formula; symmetry; system; method; net magnetization [μB/atom]
Co3Ni2; C2/m; (001)-oriented surface, 3.9 Å film; r2SCAN meta-GGA; 1.44